Al(N(CH3)2)Cl* → Al(N(CH3)2)* + Cl* on the Al/Ir-terminated IrAl(110) surface / rev-vdW-DF2 (remark: this method missed its lab check) / activation energy from the adsorbed reactant: 0.86 eV
reaction RuO(dmpd)* → RuO* + dmpd* on Ru(10-11), dmpd: 2,4-dimethylpentadienyl / r²SCAN+rVV10//rev-vdW-DF2 (remark: the same calculation in rev-vdW-DF2 missed its lab check) / activation energy from the adsorbed reactant: 0.50 eV
reaction Me-amd* → CH3NC(CH2)NCH3* + H* on Si-terminated CoSi2(111), Me-amd: N,N'-dimethylacetamidinate / r²SCAN+rVV10//rev-vdW-DF2 (remark: the same calculation in rev-vdW-DF2 missed its lab check) / activation energy from the adsorbed reactant: 0.85 eV
the reaction AlCl3I* → AlCl2I* + Cl* on Al/Sc-terminated Al3Sc(111) / rev-vdW-DF2 (remark: this method missed its lab check) / activation energy from the adsorbed reactant: 0.18 eV
Br transfer from adsorbed TiBr4 to the Si/Ti-terminated C54-TiSi2(131) surface (unit cell with a < b < c) to give TiBr3* and Br* / optB88-vdW//rev-vdW-DF2 (remark: the same calculation in rev-vdW-DF2 missed its lab check; it probably has a faster way to split) / activation energy from the adsorbed reactant: 0.21 eV / ETS − E(gas-phase reactant): -3.30 eV
*MoOF → *MoF + *O over Mo(110) / rev-vdW-DF2 (remark: this method missed its lab check) / activation energy from the adsorbed reactant: 0.67 eV
Al–Cl bond cleavage in adsorbed AlCl on Cu(111), leaving Al* and Cl* / r²SCAN+rVV10//rev-vdW-DF2 (remark: the same calculation in rev-vdW-DF2 missed its lab check) / activation energy from the adsorbed reactant: 0.98 eV / ETS − E(gas-phase reactant): -1.66 eV
reaction AlH2(dmap)* → AlH2* + dmap* on Al/Ni-terminated NiAl(110), dmap: 1-dimethylamino-2-propoxide / r²SCAN+rVV10//rev-vdW-DF2 (remark: the same calculation in rev-vdW-DF2 missed its lab check; only an estimate, as no saddle converged) / activation energy from the adsorbed reactant: 1.61 eV / ETS − E(gas-phase reactant): -0.90 eV
fragmentation of a C6 chain adsorbed on Ir(111) into surface-bound CCCC and C2, chain-C6: a chain of bare carbon atoms / optB88-vdW//rev-vdW-DF2 (remark: the same calculation in rev-vdW-DF2 missed its lab check) / activation energy from the adsorbed reactant: 2.21 eV
dissociation of adsorbed C2H5 into adsorbed C2H4 and an adsorbed H atom on Si-terminated MnP-type RhSi(011) (axes b < a < c) / optB88-vdW//rev-vdW-DF2 (remark: the same calculation in rev-vdW-DF2 missed its lab check) / activation energy from the adsorbed reactant: 1.41 eV
the reaction CH3CHCH2* → CH3CHCH* + H* on Ni(111) / optB88-vdW//rev-vdW-DF2 (remark: the same calculation in rev-vdW-DF2 missed its lab check) / activation energy from the adsorbed reactant: 0.61 eV / ETS − E(gas-phase reactant): -0.43 eV
*CHCOH → *CCOH + *H over Rh(211) / rev-vdW-DF2 (remark: this method missed its lab check) / activation energy from the adsorbed reactant: 0.36 eV / ETS − E(gas-phase reactant): -3.45 eV
reaction WH2(cyclo[CCHCHCHCH])(Cp)* → WH2(Cp)* + cyclo[CCHCHCHCH]* on W(110) / rev-vdW-DF2 (remark: this method missed its lab check) / activation energy from the adsorbed reactant: 1.14 eV
Ni(CO)4* → Ni(CO)3* + CO* on Ni/Si-terminated NiSi(111) with 2.6 Si/nm² preadsorbed, surface cell area 1.16 nm² / optB88-vdW//rev-vdW-DF2 (remark: the same calculation in rev-vdW-DF2 missed its lab check on clean surfaces' barriers; only an estimate, as no saddle converged) / activation energy from the adsorbed reactant: 0.76 eV / ETS − E(gas-phase reactant): 0.24 eV
elementary step SiCl2CH3* → SiClCH3* + Cl* on Si-terminated MoSi2(10-11) (hexagonal phase) / RPBE//rev-vdW-DF2 / activation energy from the adsorbed reactant: 0.51 eV
the reaction Ta((CH3)3CN)(N(CH3)2)* → Ta(N(CH3)2)* + (CH3)3CN* on N-terminated ε-TaN(10-11) / rev-vdW-DF2 (remark: this method missed its lab check; the saddle has no imaginary mode on a rigid slab) / activation energy from the adsorbed reactant: 0.99 eV
CH3CH2CH* → CH3CH2C* + H* on the Si-terminated NiSi2(111) surface / RPBE//rev-vdW-DF2 / activation energy from the adsorbed reactant: 1.52 eV
AlBrCl* → AlCl* + Br* on the Al-terminated Al3Ta(110) surface / rev-vdW-DF2 (remark: this method missed its lab check) / activation energy from the adsorbed reactant: 0.60 eV
surface reaction Rh(cyclo[CCHCHCHCH])(C2H4)2(ads) → Rh(C2H4)2(ads) + cyclo[CCHCHCHCH](ads) on RhAl(110) with Al/Rh termination / optB88-vdW//rev-vdW-DF2 (remark: the same calculation in rev-vdW-DF2 missed its lab check) / activation energy from the adsorbed reactant: 0.38 eV
elementary step CH3CCHC* → CH2CCHC* + H* at the Co/Si-terminated (100) surface of CoSi / optB88-vdW//rev-vdW-DF2 (remark: the same calculation in rev-vdW-DF2 missed its lab check) / activation energy from the adsorbed reactant: 0.83 eV
CH2CCHCCH* → CHCCHCCH* + H* on the Al-terminated RuAl(100) surface / r²SCAN+rVV10//rev-vdW-DF2 (remark: the same calculation in rev-vdW-DF2 missed its lab check) / activation energy from the adsorbed reactant: 1.21 eV / ETS − E(gas-phase reactant): -2.05 eV
the reaction CHCHCO* → CCHCO* + H* on Co(0001) / r²SCAN+rVV10//rev-vdW-DF2 (remark: the same calculation in rev-vdW-DF2 missed its lab check) / activation energy from the adsorbed reactant: 0.78 eV
CH2NH* → CH2* + NH* over the Si-terminated (011) facet of PtSi (b < a < c) / r²SCAN+rVV10//rev-vdW-DF2 (remark: the same calculation in rev-vdW-DF2 missed its lab check) / activation energy from the adsorbed reactant: 1.68 eV / ETS − E(gas-phase reactant): -0.67 eV
H–O bond scission of OH* to H* + O* over the Al termination of Al3Ti(110) / RPBE//rev-vdW-DF2 / activation energy from the adsorbed reactant: 0.75 eV
surface reaction SiH2Cl2* → SiH2Cl* + Cl* on the Ni-terminated δ-Ni2Si(100) surface (axes b < a < c) / RPBE//rev-vdW-DF2 (remark: it probably has a faster way to split) / activation energy from the adsorbed reactant: 0.69 eV / ETS − E(gas-phase reactant): -0.33 eV
reaction Si2* → 2 Si* on Si-terminated IrSi(011) (axes b < a < c) / optB88-vdW//rev-vdW-DF2 (remark: the same calculation in rev-vdW-DF2 missed its lab check) / activation energy from the adsorbed reactant: 0.16 eV
dissociation of adsorbed CH3NH into adsorbed CH2NH and adsorbed H on the Ru/Si-terminated (110) surface of CsCl-type RuSi / rev-vdW-DF2 (remark: this method missed its lab check) / activation energy from the adsorbed reactant: 0.89 eV
NbBr3* → NbBr2* + Br* on the Si-terminated NbSi2(10-12) surface / r²SCAN+rVV10//rev-vdW-DF2 (remark: the same calculation in rev-vdW-DF2 missed its lab check; the surface itself rearranges) / activation energy from the adsorbed reactant: 0.56 eV
the reaction CH3OH* → CH3O* + H* on Al/Co-terminated CoAl(110) / optB88-vdW//rev-vdW-DF2 (remark: the same calculation in rev-vdW-DF2 missed its lab check) / activation energy from the adsorbed reactant: 0.49 eV / ETS − E(gas-phase reactant): -0.17 eV
reaction Al(dmap)(CH3)* → Al(CH3)* + dmap* on Al-terminated θ-CuAl2(001), dmap: 1-dimethylamino-2-propoxide / optB88-vdW//rev-vdW-DF2 (remark: the same calculation in rev-vdW-DF2 missed its lab check; the surface itself rearranges) / activation energy from the adsorbed reactant: 0.89 eV
the reaction SiH2CH3* → SiHCH3* + H* on Si-terminated TiSi(210) (axes b < c < a) / rev-vdW-DF2 (remark: this method missed its lab check) / activation energy from the adsorbed reactant: 0.26 eV
the reaction SiBrCl* → SiBr* + Cl* on Si-terminated Mo3Si(110) / rev-vdW-DF2 (remark: this method missed its lab check) / activation energy from the adsorbed reactant: 0.45 eV